Simulation summary

According to PET-OMat-S (machine-learned potential), Ag4Ga (I-42m) has a formation enthalpy of 0.07 eV per atom. According to DFT-HSE06, TiRhCu2 (I4/mmm) (remark: doubtful: it includes the strain energy of another functional's geometry) has a formation enthalpy of -0.44 eV per atom. At the WC level, LaFe2AlO6 (P4/mmm) (remark: doubtful: it includes the strain energy of another functional's geometry) shows a formation enthalpy of -1.76 eV per atom. At the DFT-r2SCAN level, RbRaF6 (P-3) shows a formation enthalpy of -2.18 eV per atom. According to vdW-DF-cx, lanthanum disilicate (La2Si2O7) (C2/m) (remark: doubtful: it includes the strain energy of another functional's geometry) has a formation enthalpy of -3.24 eV per atom. At the PET-OMat-S (machine-learned potential) level, PbGe2SSe2 (P3m1) shows a formation enthalpy of -0.31 eV per atom. According to DFT (LDA), PbSn2Se3 (P2_1/m) (remark: doubtful: it includes the strain energy of another functional's geometry) has a formation enthalpy of -0.41 eV per atom. According to DFT-r2SCAN, YRh2Zn3 (P6/mmm) has a formation enthalpy of -0.59 eV per atom. According to PET-OMat-S (machine-learned potential), Hf2Co3NiSi4 (P-4m2) has a formation enthalpy of -0.74 eV per atom. At the DFT-r2SCAN level, Ni2AgCuIn8 (P422) shows a formation enthalpy of -0.08 eV per atom. According to SevenNet-0+D3(BJ) (machine-learned potential), RbCdCO3H (P-6m2) has a formation enthalpy of -1.18 eV per atom. At the rev-vdW-DF2 level, Ag2TeCl6 (R3) (R3 atomic arrangement with 33% mixed pairs) shows a formation enthalpy of -0.60 eV per atom.